The band of the O-H stretch of OH bonded to Hf (the highest in wavenumber of 3 such; one mode per cell) at the reacting site before the step Hf-O-H* + Hf(NMe2)4 → Hf-O-Hf(NMe2)3* + HNMe2 (earlier: HfCl4 binds at O-H and loses Cl as HCl, then H2O replaces the grafted group's Cl with OH, releasing HCl (three times)) on hydroxylated (101) face of α-cristobalite SiO2 with 4.9 OH nm⁻² present as single silanols (1.6 nm² cell) was studied in rev-vdW-DF2 (remark: such values missed their lab check in r2SCAN+rVV10), where its wave number (harmonic) equals 3804 cm⁻¹.